Calculated properties

[r2SCAN+SOC] CuSr (11-20) surface (#166), thickness t = 8.5 Å (remark: doubtful): density of states within about 0.2 eV of the Fermi level = 0.481 states/eV per atom
[r²SCAN] TiZr₃As₄ (#156): density of states within about 0.2 eV of the Fermi level = 0.359 states/eV per atom
[r²SCAN] Al₂Cr (001) surface (#141), thickness t = 5.8 Å: density of states within about 0.2 eV of the Fermi level = 0.489 states/eV per atom, spin polarisation near the Fermi level = -17.65 %, largest spin moment on one atom = 3.500 μB
[HSE] Sn₃NiRu₂Sc₃, (10-10) surface slab, ~13 Å thick, indexed on the ordered crystal's axes, outermost Sc replaced by Hf: density of states within about 0.2 eV of the Fermi level = 0.457 states/eV per atom
[GGA-PBEsol] LaPdAuSn2 (P21/m), (010) surface, 4.6 Å film: density of states within about 0.2 eV of the Fermi level = 0.823 states/eV per atom
[HSE] Ni₃PdPt₂ (11-20) surface (#156), thickness t = 6.7 Å: density of states within about 0.2 eV of the Fermi level = 0.250 states/eV per atom, spin polarisation near the Fermi level = 12.37 %, largest spin moment on one atom = 1.434 μB
[GGA-PBEsol] Ir₂FeTi₃ (101) surface (#123), thickness t = 14.0 Å: density of states within about 0.2 eV of the Fermi level = 0.775 states/eV per atom
[r²SCAN] NiRhP (10-10) surface (#189), thickness t = 5.1 Å: density of states within about 0.2 eV of the Fermi level = 0.663 states/eV per atom
[HSE] Ti5Pd (Cmmm), (100) surface, 6.6 Å film: density of states within about 0.2 eV of the Fermi level = 1.004 states/eV per atom
[rVV10] Fe₃GeTe₂ (#194), 2D slab, 2 monolayers: density of states within about 0.2 eV of the Fermi level = 0.692 states/eV per atom, spin polarisation near the Fermi level = 0.61 %, largest spin moment on one atom = 2.499 μB
[HSE] Ru₆MoW (10-10) surface (#164), thickness t = 9.4 Å: density of states within about 0.2 eV of the Fermi level = 0.588 states/eV per atom
[LDA] Ru₃GeSi₂ (110) surface (#123), thickness t = 8.3 Å: density of states within about 0.2 eV of the Fermi level = 0.539 states/eV per atom
[r2SCAN+SOC] Ga₂Pd₂PtRh (110) surface (#26), thickness t = 3.6 Å: density of states within about 0.2 eV of the Fermi level = 0.766 states/eV per atom
[r²SCAN] PdRhBaSb₂, (100) surface slab, ~9 Å thick, indexed on the ordered crystal's axes, outermost Rh replaced by Ir: density of states within about 0.2 eV of the Fermi level = 0.646 states/eV per atom
[PBEsol+D3(BJ)] Ag₃CaSr (#63): density of states within about 0.2 eV of the Fermi level = 0.473 states/eV per atom
[GGA-PBEsol] IrLaGe₂, (001) surface slab, ca. 9 Å thick, outermost iridium exchanged for copper: density of states within about 0.2 eV of the Fermi level = 0.544 states/eV per atom